First-principles data

formula	space group	system	method	remark	result
nitrogen diffusion along the coincidence-site-lattice interface between rhodium (111) and titanium-terminated TiN(111)	-	near-coincidence 16:13 cell, rotated through 13.9°, TiN layer under -0.4% and -0.4% in-plane strain	RPBE	the same calculation in r2SCAN missed its lab check; an idealized interface	energy of the substitutional N above the most stable state of N there 1.12 eV; energy of the interstitial N above the most stable state of N there 0.00 eV
Ti(CH3)(NH)Cl3* dissociation into Ti(NH)Cl3* and CH3* on the N/Ti-terminated TiN(100) surface	-	-	RPBE//rev-vdW-DF2	this method puts whole depositions too far uphill	reaction energy (each species adsorbed separately) -0.46 eV
*MoOCl → *MoO + *Cl on t-MoSi2(112) (tetragonal phase, Si-terminated)	-	-	harmonic transition-state theory on optB88-vdW//rev-vdW-DF2	the same calculation in rev-vdW-DF2 missed its lab check on barriers	log10 of the forward rate constant in s⁻¹ (200 °C) 4.7; log10 of the forward rate constant in s⁻¹ (300 °C) 6.1; log10 of the forward rate constant in s⁻¹ (400 °C) 7.1; log10 of the backward rate constant in s⁻¹ (300 °C, per site at unit coverages) 7.5
the reaction MoOCl4* → MoCl4* + O* on Mo(321) precovered with 10.8 H per nm²	-	1.11 nm² cell	rev-vdW-DF2	this method missed its lab check on clean surfaces' barriers; it may split as it lands; the barrier may be too high, as the path starts above the reactants' lowest state; the layer rearranges into a higher form than its reference, and a lower one may exist; further bonds break past the saddle	activation barrier from the adsorbed reactant 0.36 eV
N substituting for S in an isolated 2H-MoS2 monolayer biaxially compressed by 2%	-	-	HSE	such sites, shapes and spins missed their lab check	net spin moment (charge -1) 0.0 μB; distance from the N atom to its nearest neighbour, Mo (charge -1) 1.99 Å; Bader charge of the N atom (charge -1) -1.17 e
reaction CH3NCH2* + O* → CH3NCH* + OH* on the Ru(0001) surface	-	-	harmonic transition-state theory on r²SCAN+rVV10//rev-vdW-DF2	the same calculation in rev-vdW-DF2 missed its lab check on barriers	log10 of the forward rate constant in s⁻¹ (200 °C, per site at unit coverages) 0.5; log10 of the forward rate constant in s⁻¹ (300 °C, per site at unit coverages) 2.8; log10 of the forward rate constant in s⁻¹ (400 °C, per site at unit coverages) 4.4; log10 of the backward rate constant in s⁻¹ (300 °C, per site at unit coverages) 3.8
a Ga dangling bond (backed by three N) near the interface of HfO2 on GaN(0001)	-	0.7 Å into the GaN from interface 1, the Ga face, (0001), of GaN against HfO2	r²SCAN	one site in one model; the same calculation in HSE06 failed its lab check on Si and SiC	transition level above valence band of GaN (+1/0) 2.18 eV
gas-phase proton-transfer reaction IrF6 + CH3OH → Ir(CH3O)F5 + HF	-	-	ωB97X-D3(BJ)	-	reaction entropy at 298 K and 1 bar 1.4 J/(mol K); zero-point contribution to the reaction enthalpy -7.6 kJ/mol
Mo self-diffusion along the coincidence interface of Mo(110) with N-terminated wurtzite AlN(000-1)	-	near-coincidence 6:5 cell, rotated through 19.5°, AlN layer under 1.4% and -0.6% in-plane strain	r²SCAN	this method missed its lab check; an idealized interface	formation energy of the Mo vacancy 0.63 eV; formation energy of the Mo self-interstitial 4.40 eV
transition state in the aqueous cleavage of the Ge-Si bond of Ge(SiH3)F2-SiH3 (a cluster model of SiGe) by HF	-	3 further explicit waters, etchant at 1 mol/L, direct path with no adduct; at this point: Ge-F forms, Ge-Si breaks and 3 H transfers	B3LYP-D4/C-PCM	-	Ge-Si distance (bond to the leaving group) 3.360 Å; magnitude of the imaginary frequency 440 cm-1; Ge-F distance (forming bond) 1.773 Å; angle between the forming bond and the bond to the leaving group 88 degrees
missing Ga atom at the 180° domain boundary on (21-30) in wurtzite-phase GaN	-	IDB* inversion domain boundary, kinks every 2½ unit cells, wall step by motion of these kinks, defect charge -3, 1 defect per 87 Å² of wall	r²SCAN+rVV10	not checked against measurements	barrier for the same area of wall without the defect 1.138 eV
PtMo	Pmma, #51	-	r²SCAN	not checked against measurements	ballistic conductance per area (across the (001) plane) 0.453 ×10¹⁵ S/m²; ballistic conductance per area (across the (100) plane) 0.749 ×10¹⁵ S/m²; ballistic conductance per area (across the (010) plane) 0.841 ×10¹⁵ S/m²; ballistic conductance per area (across the (110) plane) 0.896 ×10¹⁵ S/m²; ballistic conductance per area (across the (101) plane) 0.667 ×10¹⁵ S/m²; ballistic conductance per area (across the (011) plane) 0.804 ×10¹⁵ S/m²
N-doped amorphous In-Zn-O (one N_O, In:Zn = 1:3)	-	on a fourfold-coordinated O site with Zn (1.93, 2.02, 2.03 Å) and In (2.11 Å) neighbors in the pristine host	HSE06 (relaxed in HSE06)	a learned potential made the glass; not checked against measurements, and a related check on crystals missed; one site in one model	effective correlation energy U -0.13 eV
dehydrated a-SiO2 (1.4 free OH nm⁻², strained and exposed Si)	-	reaction O-H* + Ru(tmm)(CO)3 → O-Ru(CO)3(tmm·H)* (Ru(tmm)(CO)3 = tricarbonyl(trimethylenemethane)ruthenium), surface cell area 1.45 nm², p = 10 Pa	transition-state theory on HSE06-D3(BJ)//r²SCAN+rVV10	r2SCAN+rVV10 missed its lab check on sticking probabilities; a lower path may exist; one patch of a glass that a learned potential made; the saddle covers only part of the step; the saddle may be that of another motion; the slab has a lower form	Arrhenius activation energy of the reaction from the adsorbed state (250 °C) 0.91 eV; log10 of the rate constant of the reaction from the adsorbed state in s⁻¹ (250 °C) 3.9; log10 of the reverse rate constant in s⁻¹ (250 °C) 3.4; log10 of the forward rate per site in s⁻¹, ignoring the reverse reaction (250 °C) -3.3
reaction Si2H6* + F* → SiH3SiH2* + HF* on Si-terminated TaSi2(10-12)	-	-	harmonic transition-state theory on RPBE//rev-vdW-DF2	an adsorbate has partly split; a lower path, on which other bonds change too, may exist; a much lower path may exist	log10 of the forward rate constant in s⁻¹ (200 °C, per site at unit coverages) -8.6; log10 of the forward rate constant in s⁻¹ (300 °C, per site at unit coverages) -4.5; log10 of the forward rate constant in s⁻¹ (400 °C, per site at unit coverages) -1.6
amorphous HfO2 with 6.7 OH/nm²	-	reaction O-H* + HfCp2Me2 → O-Hf(C5H5)Me2* + CpH (HfCp2Me2 = bis(cyclopentadienyl)dimethylhafnium) at a full inhibitor layer of (dimethylamino)trimethylsilane (bound by SiMe3(NMe2) + H* → SiC3H9* + C2H7N; 2.5 per nm²), less one molecule per cell,, surface cell area 1.19 nm², p = 10 Pa	transition-state theory on rev-vdW-DF2//r²SCAN+rVV10	not checked against measurements; from a constrained structure, not a true saddle; one patch of a glass that a learned potential made; with estimated vibrations	log10 of the net rate per site in s⁻¹, ignoring competing reactions (150 °C) -21.0; log10 of the net rate per site in s⁻¹, ignoring competing reactions (250 °C) -17.5; log10 of the net rate per site in s⁻¹, ignoring competing reactions (350 °C) -15.1
gaseous PtI4⁺	-	doublet, rearranged, cation of: platinum tetraiodide	ωB97X-D3(BJ)	-	zero-point energy 0.075 eV; lowest harmonic wavenumber 36 cm-1; highest harmonic wavenumber 256 cm-1
an adlayer of atomic Si on Ni-terminated δ-Ni2Si(100) (axes b < a < c)	-	1.05 nm² cell	r²SCAN+rVV10//rev-vdW-DF2	not checked against measurements; the surface itself rearranges; at best metastable in rev-vdW-DF2	mean formation energy per adsorbate (21.0 per nm², against SiH4(g) and H2(g)) -0.11 eV
a-SiN:H ([H] = 20 at.%, cell composition Si44N62H26)	-	one NH3 molecule, passing through one cell's bottleneck ring (7 Si, 7 N), centered 1.45 Å from the nearest glass atom before insertion, nearest contact H···H = 1.67 Å	r²SCAN+rVV10	the glass is a bond-switching model; bonds of the glass change; for the intact gas, which may also react with the glass; a lower path may be missing	length of the hop over the barrier 4.4 Å; largest net move of an atom of the glass in the hop over the barrier 2.9 Å; barrier of that single hop from its shallower side (at coarser settings) 1.55 eV; barrier of that single hop from its deeper side (at coarser settings) 2.85 eV
CCHCHCHCC adsorbed on Rh(211)	-	-	rev-vdW-DF2	-	net Bader charge on the adsorbate -0.82 e; work function change on adsorption (one adsorbate per 1.07 nm²) -0.55 eV; highest harmonic wavenumber of the adsorbate 3057 cm-1
the gas-phase dissociative electron attachment e⁻ + Nb(NtBu)(NEt2) → Nb(NtBu)⁻ + NEt2	-	-	PBE0-D3(BJ)//ωB97X-D3(BJ)	not checked against measurements; a ground state's spin is unsure	thermochemical threshold energy at 0 K 2.45 eV
gaseous MgH(OMe)⁻	-	doublet, anion of: hydrido(methoxo)magnesium	ωB97X-D3(BJ)	-	Hirshfeld charge on the Mg atom -0.10 e; Hirshfeld charge on the lone H on the central Mg -0.32 e; Hirshfeld charge on the methoxo ligand -0.58 e; Hirshfeld spin population on the Mg atom 0.84; Hirshfeld spin population on the lone H on the central Mg 0.07; Hirshfeld spin population on the methoxo ligand 0.10
α-aluminum(III) oxide	-	Ni_i center, minimum-energy configuration at every charge state	HSE	not checked against measurements	relaxation volume (charge +2, Fermi level at the valence band top) 11.3 Å³; relaxation volume (charge +2, Fermi level at the conduction band bottom) 27.7 Å³
free-standing (100) slab of antipolar orthorhombic (Pbca) ZrO2 with 6 cation layers	-	indexing cell 10.1 × 5.3 × 5.1 Å, biaxial strain: -1.5%, adsorbates: none	r²SCAN+rVV10	not checked against measurements	in-plane stress along the cell's 5.01 Å edge (of the equally strained bulk crystal, positive if tensile) -6.00 GPa; in-plane stress perpendicular to the cell's 5.01 Å edge (of the equally strained bulk crystal, positive if tensile) -6.64 GPa; in-plane shear stress magnitude along the cell's 5.01 Å edge (of the equally strained bulk crystal) 0.01 GPa; surface stress along the cell's 5.01 Å edge (positive if tensile) -1.59 N/m; surface stress perpendicular to the cell's 5.01 Å edge (positive if tensile) 1.49 N/m; magnitude of the shear surface stress along the cell's 5.01 Å edge 0.01 N/m